- C6H6INO (P21, no. 4), at 1 GPa: HSE06+D3 computed smallest valence-to-conduction band gap at the same k-point 4.552 eV
- MgPb3S3Se (R3m, no. 160), +1.5% biaxial strain in the (0001) plane: DFT-r2SCAN computed smallest valence-to-conduction band gap at the same k-point 0.962 eV
- HfS6Se2Sn3 (P3m1, no. 156), +1.5% biaxial strain in the (10-10) plane: HSE06+D3 computed smallest valence-to-conduction band gap at the same k-point 1.738 eV, ΔE vs. the undeformed cell 2.564 meV atom⁻¹, half-trace of the in-plane stress tensor (compression negative) 1.040 GPa
- Ba5SSe4 (Immm, no. 71): N12-SX computed smallest valence-to-conduction band gap at the same k-point 3.034 eV
- BaSr2Mg3O6 (C2), +4.5% shear strain between [100] and [010]: HSE12s computed smallest valence-to-conduction band gap at the same k-point 5.044 eV, directionally averaged hole effective mass (harmonic mean) 2.833 m₀
- hafnium titanate (HfTiO4) (I-4m2, no. 119): GW (G0W0 from r2SCAN) computed smallest valence-to-conduction band gap at the same k-point 4.289 eV
- C7H8Cl2O4 (C2, no. 5), at 8 GPa: HSE06+D3 computed smallest valence-to-conduction band gap at the same k-point 5.151 eV
- Ge2STe (R3m, no. 160), +1.5% biaxial strain in the (0001) plane: GW (G0W0 from PBE) computed smallest valence-to-conduction band gap at the same k-point 0.283 eV